Ti5Co4Al (space group P4/mmm), biaxially strained by -1% in the (110) plane / r2SCAN (remark: doubtful) / N(E) within ~0.2 eV of E_F: 0.687 states/eV per atom / spin polarization ratio near the Fermi energy: 37.76 %